Computed values

compound & case & method & remark & result \\
\hline
barium-I & cell and coordinates from the r²SCAN meta-GGA & LAK & the structure isn't fully relaxed & areal ballistic conductance for transport normal to the (001) plane 0.294 ×10¹⁵ S/m²; areal ballistic conductance for transport normal to the (110) plane 0.301 ×10¹⁵ S/m²; areal ballistic conductance for transport normal to the (111) plane 0.301 ×10¹⁵ S/m² \\
surface reaction Hf(NH)Br_ads → Hf(NH)_ads + Br_ads on HfN(100), Hf/N termination & - & RPBE//rev-vdW-DF2 & the program warned about an electronic state & E$_{a}$ from the adsorbed reactant 0.85 eV \\
SiHCl adsorbed on the W(110) surface & - & optB88-vdW//rev-vdW-DF2 & the same calculation in rev-vdW-DF2 missed its lab check; some starts fell apart, so it may be short-lived & formation energy E$_{f}$ with respect to gaseous SiH$_{4}$, HCl and H$_{2}$ -2.69 eV \\
Re-doped 2H-MoS$_{2}$ (P63/mmc, 12.5% of Mo sites substituted, 2.3×10²¹ cm⁻³) & ordered uncharged dopants in a bulk layered crystal, r2SCAN+rVV10-optimized lattice of the undoped material, spin-orbit effects ignored & r2SCAN on r2SCAN+rVV10 geometries & not checked against measurements & electron Fermi energy (E$_{F}$ − E$_{c}$) from the unperturbed host band structure at the same carrier concentration 0.196 eV; g(E$_{F}$) of the undoped host in the rigid-band model at equal electron concentration 2e+22 per eV per cm³ \\